Simulation summary

- Ba2GeAs2 in P21/c, #14: r²SCAN+rVV10 phonon cut-off frequency ν_max 284 cm^-1, maximum ωLO(Γ) 284 cm^-1, centroid of the phonon DOS 119 cm^-1, θD (from mean phonon frequency) 229 K, widest gap in the phonon density of states 41 cm^-1, zero-point energy (ZPE) 22.2 meV atom⁻¹
- RbLi2Ga2(BO3)3 in P2/c, #13: DFT-r2SCAN nearest-neighbour B–O distance 1.33 angstrom, nearest-neighbour Ga–O distance 1.83 angstrom, nearest-neighbour Li–O distance 1.85 angstrom, nearest-neighbour Rb–O distance 2.99 angstrom
- TlIn3F10 in Pmma, #51, n-type carriers: HSE06 + SOC Seebeck coefficient S at T = 900 K and doping concentration 1e+18 cm⁻³ -667 μV K⁻¹, Seebeck coefficient S at T = 900 K and doping concentration 1e+19 cm⁻³ -469 μV K⁻¹, Seebeck coefficient S at T = 900 K and doping concentration 1e+20 cm⁻³ -273 μV K⁻¹, Seebeck coefficient S at T = 900 K and doping concentration 1e+21 cm⁻³ -89 μV K⁻¹
- HfTi2Pd4Sb4 in I-42m, #121, temperature: 300 K: DFT-r2SCAN percentage ratio of third-order to harmonic forces under classical thermal sampling 16, Γ_4ph as a percentage of Γ_total for heat-carrying phonons 4, tunnelling contribution as a percentage of thermal conductivity 1
- MgBeTe2 in I-42d: r²SCAN+rVV10 mean phonon frequency ⟨ω⟩ for Mg atoms 234 cm^-1, mean phonon frequency ⟨ω⟩ for Be atoms 409 cm^-1, mean phonon frequency ⟨ω⟩ for Te atoms 106 cm^-1
- Au3AsS3 in R3c: DFT-r2SCAN frequency of the strongest Raman-active phonon 64 cm^-1, area % of the strongest Raman peak 23, absolute Raman efficiency of the dominant peak 4300 ×10⁻⁹ per cm per sr, spectrally integrated Raman efficiency (all bands) 19000 ×10⁻⁹ per cm per sr, average high-frequency dielectric constant ε∞ 8.58
- Cs2(N3)Br in P4/mbm, #127: r²SCAN+rVV10 specific heat capacity at constant volume cV (T = 298 K) 0.315 J g⁻¹ K⁻¹
- CaTi5O11 in Pnma, #62, n-type carriers: r²SCAN + SOC Seebeck coefficient S at T = 900 K and doping concentration 1e+18 cm⁻³ -802 μV K⁻¹, Seebeck coefficient S at T = 900 K and doping concentration 1e+19 cm⁻³ -604 μV K⁻¹, Seebeck coefficient S at T = 900 K and doping concentration 1e+20 cm⁻³ -406 μV K⁻¹, Seebeck coefficient S at T = 900 K and doping concentration 1e+21 cm⁻³ -209 μV K⁻¹
- ordered ZnTe0.2Se0.8 in R3m, #160, free holes: HSE06 + SOC Seebeck coefficient S at T = 600 K and doping concentration 1e+18 cm⁻³ 456 μV K⁻¹, Seebeck coefficient S at T = 600 K and doping concentration 1e+19 cm⁻³ 259 μV K⁻¹, Seebeck coefficient S at T = 600 K and doping concentration 1e+20 cm⁻³ 78 μV K⁻¹
- ordered SnSe0.5S1.5 in P-1, #2: r²SCAN and r²SCAN+rVV10 highest polar LO phonon frequency 343 cm^-1
- fergusonite yttrium orthoniobate, n-type carriers: HSE06 + SOC maximum power factor divided by relaxation time at room temperature 17 ×10¹⁰ W/(m K² s), maximum power factor divided by relaxation time at 600 K 37 ×10¹⁰ W/(m K² s), maximum power factor divided by relaxation time at 900 K 43 ×10¹⁰ W/(m K² s)
- NbSiSb in P4/nmm, #129: HSE06 + SOC intrinsic charge-carrier density (ni, 300 K) 6.8e+20 cm^-3, intrinsic charge-carrier density (ni, 600 K) 7.2e+20 cm^-3, intrinsic charge-carrier density (ni, 900 K) 7.9e+20 cm^-3
- NaSrP in P-62m: r²SCAN+rVV10 E above hull 0.0 meV atom⁻¹, cohesive energy 3.21 eV/atom, density 3.13 g/cm3
- WO2(TeO3) in Cc, #9, n-type carriers: HSE06 + SOC Seebeck coefficient S at T = 900 K and doping concentration 1e+18 cm⁻³ -802 μV K⁻¹, Seebeck coefficient S at T = 900 K and doping concentration 1e+19 cm⁻³ -603 μV K⁻¹, Seebeck coefficient S at T = 900 K and doping concentration 1e+20 cm⁻³ -405 μV K⁻¹, Seebeck coefficient S at T = 900 K and doping concentration 1e+21 cm⁻³ -205 μV K⁻¹
- ordered Hg0.25Zn0.75Se in Pmn21, #31: r²SCAN and r²SCAN+rVV10 (remark: signs depend on the cell's orientation) electrooptic constant r33 -4.83 pm/V, electrooptic constant r13 2.60 pm/V, electrooptic constant r51 2.36 pm/V, electrooptic constant r23 2.20 pm/V, electrooptic constant r42 2.11 pm/V
- NaSr2PuO6 in P21/c, #14: DFT-r2SCAN mean phonon frequency ⟨ω⟩ for Na atoms 215 cm^-1, mean phonon frequency ⟨ω⟩ for Sr atoms 130 cm^-1, mean phonon frequency ⟨ω⟩ for Pu atoms 179 cm^-1, mean phonon frequency ⟨ω⟩ for O atoms 374 cm^-1